Simulation summary

r2SCAN+SOC gives PdSnSb2 (space group Cmmm) an electronic density of states near the Fermi level (within about 0.2 eV) of 0.532 states/eV per atom and a mean carrier speed at the Fermi energy of 7.672 10⁵ m/s.
r2SCAN+rVV10 predicts that Zr3AgZn2 (space group P4/mmm) (+1.6% biaxial strain in the (001) plane) has an electronic density of states near the Fermi level (within about 0.2 eV) of 0.676 states/eV per atom, a strain-induced change in total energy of 2.582 meV/atom and an average in-plane normal stress (+ tensile, − compressive) of 1.226 GPa.
r2SCAN meta-GGA gives SrRhGeSi2 (space group I4mm) an atomic volume of 18.7 A^3/atom.
HSE06 hybrid DFT gives Ni4SnSiO8 (space group F-43m) a theoretical Eg of 3.45 eV.